First-principles data

1. InV$_{2}$O$_{5}$ (Cmcm, orthorhombic), (001) slab, InO termination above O: r2SCAN meta-GGA vacuum work function 4.78 eV
2. double perovskite La$_{2}$ZnTiO$_{6}$, (001) slab, a half-occupied layer of La$_{2}$O$_{2}$ termination above 2 O, ZnTi, 2 O, La$_{2}$O$_{2}$ and 2 O: r2SCAN meta-GGA displacement of surface oxygen atoms away from the middle of the slab 0.00 Å, displacement of surface lanthanum atoms away from the middle of the slab -0.43 Å
3. CaGa4O7 (C2/c), (100) surface, ending in half a plane of CaO over 2 O: r2SCAN meta-GGA γ$_{surf}$ 1.13 J m-2
4. Rb$_{2}$Pb(SeO$_{4}$)$_{2}$ (R$\bar{3}$m, rhombohedral), (01$\bar{1}$2) slab, O termination above Rb, from the bulk band edges: HSE06 hybrid DFT VBM depth below vacuum 7.13 eV
5. La$_{3}$AuSiS$_{7}$ (P6$_{3}$, hexagonal), (10$\bar{1}$0) slab, S termination above S and La, from the bulk band edges: r2SCAN meta-GGA electron affinity (EA) 3.65 eV
6. diamond-cubic Si, fluorine hopping between interstitial positions, charge state -1: RPA+ on HSE06's orbitals (remark: not checked against measurements) E$_{mig}$ for diffusion in three dimensions 0.65 eV
7. quartz (SiO$_{2}$) (P3$_{2}$21, trigonal), pair made of an arsenic dopant on a silicon site and an oxygen monovacancy ($\mathrm{As_{Si}}$–$\mathrm{V_{O}}$): HSE06 hybrid DFT magnetic moment (q = 0) 1 Bohr magnetons, magnetic moment (q = -1) 0 Bohr magnetons
8. bixbyite In$_{2}$O$_{3}$, cerium dopant on an indium site ($\mathrm{Ce_{In}}$), site 24d at 0.28 0 0.25: r2SCAN with HSE06 band edges (remark: further charges may be stable) trap level E$_{t}$ − E$_{v}$ (+/0) 2.05 eV, trap depth E$_{c}$ − E$_{t}$ (+/0) 0.54 eV